With rev-vdW-DF2, we obtain for SiHCl3 on the Si-terminated CoSi2(111) surface bearing 0.7 1,4-diisopropyl-1,4-diazabutadiene ligands per nm² (1.49 nm² cell, iPr-dad: 1,4-diisopropyl-1,4-diazabutadiene) a largest Cl-Si bond length inside the adsorbate of 2.06 angstrom and a Si–H bond length in the adsorbate of 1.48 angstrom.
Calculations on SiHCl3 adsorbed on Si-terminated PtSi(011) (axes b < a < c) precovered with 3.8 CH3 per nm² (1.58 nm² cell) with rev-vdW-DF2 yield a largest Cl-Si bond length inside the adsorbate of 2.06 angstrom and a Si–H bond length in the adsorbate of 1.48 angstrom.
With rev-vdW-DF2, we obtain for Cl-precovered (10.3 atoms/nm²), Si-terminated C54-TiSi2(111) with adsorbed SiHCl3 (1.36 nm² cell) (remark: the surface itself rearranges; the layer rearranges into a lower form than its reference; the layer has a lower arrangement that the search missed; may include a further rebuilding of the surface) a largest Cl-Si bond length inside the adsorbate of 2.05 angstrom and a Si–H bond length in the adsorbate of 1.48 angstrom.